We ran DFT-r2SCAN on HfNb2P [#63] and found that its formation enthalpy is -0.85 eV per atom.
We ran MACE-MPA-0+D3(BJ) (machine-learned potential) on ordered Sr2Mg0.5Zn0.5Sb0.5As1.5 [#8] and found that its formation enthalpy is -0.97 eV per atom.
We ran DFT-PBEsol on Ca3HfZr2N6 [#12] and found that its formation enthalpy is -1.68 eV per atom.
We ran MACE-MPA-0 (machine-learned potential) on ordered IrRhZnAl0.5In0.5 [#111] and found that its formation enthalpy is -0.45 eV per atom.
We ran DFT-PBEsol on ordered Zr0.5Ti0.5MoC2 [#12] and found that its formation enthalpy is -0.50 eV per atom.
When ordered Hf0.75Ti0.25TaSi [#38] is calculated with MACE-MPA-0 (machine-learned potential), the formation enthalpy is -0.63 eV per atom.
We ran WC on Ga2PBi [#122] (remark: doubtful: it includes the strain energy of another functional's geometry) and found that its formation enthalpy is -0.13 eV per atom.
When ordered Cd1.5Hg2.5BeSTe4 [#6] is calculated with DFT-PBEsol, the formation enthalpy is -0.22 eV per atom.
When Nb12SeS3 [Fm-3] is calculated with DFT-r2SCAN, the formation enthalpy is -0.24 eV per atom.
We ran AM05 on Ca3Pd2Sn3 [#12] (remark: doubtful: it includes the strain energy of another functional's geometry) and found that its formation enthalpy is -0.72 eV per atom.
We ran TM on Al2GeO5 [#63] (remark: doubtful: it includes the strain energy of another functional's geometry) and found that its formation enthalpy is -2.59 eV per atom.
We ran DFT-HSE06 on Ba3IrO6 [#12] (remark: not the ground state; doubtful: it includes the strain energy of another functional's geometry) and found that its formation enthalpy is -2.01 eV per atom.